Calculated properties

crystal, case, theory, remark, lower limit of the imaginary vibrational frequency at the transition state [1/cm]
"Si0.5Ge0.5(100)-(2×1), with one H on each dimer atom", "etch step (*Ge)(*GeH)(*Si)SiH + HF(g) + H2O(g) → (*Ge)(*GeH)(*Si)SiF + H2(g) + H2O(g) (HF replacing H, with H2O as the proton's relay), site with one Si atom initially bonded to one H (1.49 Å), one Si (2.36 Å) and two Ge (2.40, 2.45 Å), 1.22 nm² surface cell", r2SCAN+rVV10, one random arrangement of the alloy, 268